First-principles data

Formula & Space group & Theory & Volume [Å³/atom] \\
\hline
ZrNb₂Al₂ & P4/mbm & r2SCAN & 18.1 \\
TiW₃B₄ & Pmm2 & r2SCAN & 10.3 \\
La₂Ni₂Ge & C2/c & r2SCAN & 20.2 \\
HgPdF₅ & C2/c & r2SCAN & 14.6 \\
CuPd₃Te₆ & R3 & r2SCAN & 24.6 \\
Sc₂Pt₉Ga & P4/mmm & r2SCAN & 15.5 \\
NaSbTe₂ & R-3m & r2SCAN+rVV10 & 31.0 \\
NbRuRhAu & Pmmm & r2SCAN & 15.2 \\
AgPdSbTe₃ & Pnma & r2SCAN+rVV10 & 26.6 \\
Ta₆WRh & I4/mmm & r2SCAN & 17.1 \\
P3TeO9 & Cc & r2SCAN & 13.9 \\
CrCoRuGe & F-43m & r2SCAN & 12.5 \\